Simulation summary

| formula | symmetry | system | experiment | method | result |
|---|---|---|---|---|---|
| Ba2Ti2N3F3 | P-4m2 | - | - | PBE | theoretical density 5.486 g/cm³; mean nearest-neighbor separation 2.205 Å; unit cell dimension a 4.077 Å; lattice constant c 8.549 Å; Ti-site bond length averaged over the 6 nearest neighbours 2.087 Å |
| MgCd5O6 | Cm | - | - | PBE | theoretical density 5.840 g/cm³; mean nearest-neighbor separation 2.147 Å; unit cell dimension a 18.88 Å; unit-cell edge length b 3.588 Å; lattice constant c 5.728 Å; ∠(a, c) of the conventional cell 90.22 ° |
| Ni2H | R-3m | - | - | PBE | theoretical density 8.260 g/cm³; mean nearest-neighbor separation 1.831 Å; unit cell dimension a 2.561 Å; lattice constant c 12.57 Å; mean first-shell distance ⟨R⟩ for the Ni site 1.831 Å |
| SrTi2SnO6 | P4/mmm | - | - | r²SCAN | theoretical density 5.499 g/cm³; mean nearest-neighbor separation 2.119 Å; unit cell dimension a 3.916 Å; lattice constant c 7.839 Å; Sn-site bond length averaged over the 12 nearest neighbours 2.781 Å |
| Ag3Cu3Al2 | Pmm2 | - | - | LDA | theoretical density 8.571 g/cm³; mean nearest-neighbor separation 2.608 Å; unit cell dimension a 4.338 Å; unit-cell edge length b 5.423 Å; lattice constant c 4.679 Å; Al-site bond length averaged over the 12 nearest neighbours 2.688 Å |
| KScSiO4 | P63 | - | - | r²SCAN | theoretical density 2.497 g/cm³; mean nearest-neighbor separation 1.854 Å; unit cell dimension a 5.390 Å; lattice constant c 9.311 Å; Sc-site bond length averaged over the 4 nearest neighbours 1.968 Å |
| Cu3Ag3Sn2 | R3m | - | - | PBE | theoretical density 9.023 g/cm³; mean nearest-neighbor separation 2.744 Å; unit cell dimension a 4.608 Å; lattice constant c 22.57 Å; mean first-shell distance ⟨R⟩ for the Cu site 2.958 Å |
| zinc-blende AlP | F-43m | +0.8% biaxial strain in the (001) plane | unstrained AlP (zincblende, F-43m): density 2.401 g/cm³ | PBE | theoretical density 2.281 g/cm³; mean nearest-neighbor separation 2.393 Å; minimum first-shell coordination distance d_min of Al 2.393 Å; longest Al bond length in the first coordination shell 2.393 Å; strain perpendicular to the (001) plane -0.789 % |
| NiFe | Pm-3m | - | NiFe (tetrataenite, P4/mmm): density 8.275 g/cm³ (calculated from cell) | PBEsol | theoretical density 8.604 g/cm³; mean nearest-neighbor separation 2.431 Å; unit cell dimension a 2.807 Å; Ni-site bond length averaged over the 8 nearest neighbours 2.431 Å |
| Sc4YN5 | Immm | - | - | r²SCAN | theoretical density 4.665 g/cm³; mean nearest-neighbor separation 2.249 Å; unit cell dimension a 3.234 Å; unit-cell edge length b 4.600 Å; lattice constant c 16.21 Å; Y-site bond length averaged over the 6 nearest neighbours 2.348 Å |
| GaAl2BSb4 | P3m1 | - | - | PBE | theoretical density 4.750 g/cm³; mean nearest-neighbor separation 2.545 Å; unit cell dimension a 4.219 Å; lattice constant c 14.09 Å; mean first-shell distance ⟨R⟩ for the Sb site 2.599 Å |
| TiMoIr3Co3 | P-4m2 | - | - | PBEsol | theoretical density 14.62 g/cm³; mean nearest-neighbor separation 2.595 Å; unit cell dimension a 3.711 Å; lattice constant c 7.397 Å; Ir-site bond length averaged over the 12 nearest neighbours 2.626 Å |